DFT results

monoclinic HfO2 [P21/c], Al on Hf's site next to Al on Hf's site, charge -1, spin 1/2, about C1 symmetry, nucleus: Hf with 7 O at 2.02 to 2.32 Å, 2.18 Å from the atom with the most spin; r²SCAN on HSE06 geometries (remark: this charge is never the stable one; the isotropic part lacks core polarization); isotropic ¹⁷⁷Hf hyperfine coupling a -2.48 MHz; axial ¹⁷⁷Hf hyperfine coupling b (A∥ = a + 2b) 1.29 MHz